Task: estimate the PBEsol result for rhenium diffusion along the (112̄2)[11̄00] symmetric tilt grain boundary in hexagonal close-packed ruthenium (remark: the same calculation in r2SCAN missed its lab check).
Answer: energy of substitutional Re relative to the lowest-energy Re configuration there 0.00 eV and substitutional rhenium–ruthenium vacancy pair energy relative to the most stable rhenium state there 2.48 eV

Task: estimate the r2SCAN result for diffusion of rhenium in bulk molybdenum (remark: this method missed its lab check).
Answer: energy of substitutional Re relative to the lowest-energy Re configuration there 0.00 eV and substitutional rhenium–molybdenum vacancy pair energy relative to the most stable rhenium state there 2.89 eV